Computed values

crystal	space group	system	functional	remark	log10 of the permeability in atoms/(m s) (100 °C)	log10 of the permeability in atoms/(m s) (400 °C)	log10 of the permeability in atoms/(m s) (800 °C)
TaN	P-62m	diffusion of interstitial I, at rest I takes a site of N and pushes that atom out, in the fastest direction, along [001], under 1 bar each of HI and H2, as if the solution stayed dilute and no compound formed	RPBE + harmonic transition-state theory on rescaled r²SCAN geometries and vibrations	not checked against measurements; the small cell strains the interstitial, raising its energy; the small cell strains the saddle, raising its energy; one saddle of the network is mostly a move of host atoms, with an assumed prefactor; a lower path may have been missed	-201.2	-104.3	-59.3
Pd	Fm-3m	diffusion of interstitial F, under 1 bar each of HF and H2, as if the solution stayed dilute and no compound formed	RPBE + harmonic transition-state theory on rescaled r²SCAN geometries and vibrations	not checked against measurements; run without spin, though r2SCAN would give the crystal moments	-38.6	-13.2	-1.3
HfC	Fm-3m	diffusion of interstitial B, under 1 bar each of B2H6 and H2, as if the solution stayed dilute and no compound formed	r²SCAN + harmonic transition-state theory	not checked against measurements	-20.1	1.2	11.1